First-principles data

AlInSn3Sr2 (Cm, No. 8), SL with (m, n) = (1, 1); SevenNet-l3i5 (machine-learned potential); E_f -0.4 eV/atom
CaSSeY (P4mm, No. 99), SL with (m, n) = (4, 4); rMS-RPBEl (remark: doubtful: it includes the strain energy of another functional's geometry); E_f -1.9 eV/atom
AlGaMgSe4 (P222, No. 16), SL with (m, n) = (3, 3); hybrid DFT (HSE06); average distance from Ga to its 4 nearest neighbors 2.432 Å
W2RhCo (P4/mmm); SevenNet-l3i5 (machine-learned potential); second-order elastic constant C44 133.1 GPa; Hill-averaged Poisson ratio 0.393; polycrystalline longitudinal sound velocity 5.228 km/s; polycrystalline transverse sound velocity 2.197 km/s; ΘD (elastic) 307.3 K